- Fe1 Ni1 P6 [C2/m]: r2SCAN density 4.32 g/cm³, energy above competing phases -19 meV/atom, cohesive energy 4.11 eV/atom, states at Fermi level 0.04 per eV per atom
- Fe1 Sb2 Se4 [C2/m]: r²SCAN+rVV10 density 5.76 g/cm³, energy above competing phases 39 meV/atom, cohesive energy 3.32 eV/atom
- F6 Li1 V1 [R3]: r²SCAN+U+rVV10 density 2.94 g/cm³, energy above competing phases 59 meV/atom
- Al2 Ge2 Sr1 [P63/mmc]: r2SCAN density 4.11 g/cm³, cohesive energy 3.81 eV/atom, states at Fermi level 0.05 per eV per atom
- A15 Ti3Ir [Pm-3n]: r2SCAN density 8.90 g/cm³, energy above competing phases -29 meV/atom, cohesive energy 5.91 eV/atom, states at Fermi level 0.94 per eV per atom
- In1 K1 Te2 [R3m]: r²SCAN+rVV10 density 4.38 g/cm³, energy above competing phases 261 meV/atom, cohesive energy 2.76 eV/atom, states at Fermi level 0.19 per eV per atom
- As1 Li1 Sr1 [P63/mmc]: r²SCAN+rVV10 density 4.00 g/cm³, energy above competing phases -68 meV/atom, cohesive energy 3.42 eV/atom
- Ag1 In6 Li2 Se12 Tl3 [Cm]: r²SCAN+rVV10 density 6.49 g/cm³, energy above competing phases 38 meV/atom, cohesive energy 3.29 eV/atom
- LiCd2GaO4 [Pc]: r2SCAN density 5.72 g/cm³, energy above competing phases 44 meV/atom, cohesive energy 3.91 eV/atom
- Au7 I1 In8 Se16 [Pmm2]: HSEsol density 6.63 g/cm³
- Al1 Bi1 O6 Te1 [P312]: r2SCAN density 6.81 g/cm³, energy above competing phases -12 meV/atom, cohesive energy 4.63 eV/atom
- Al1 Sb2 Ti4 [I4/mcm]: r2SCAN density 5.62 g/cm³, energy above competing phases 53 meV/atom, cohesive energy 4.42 eV/atom, states at Fermi level 0.59 per eV per atom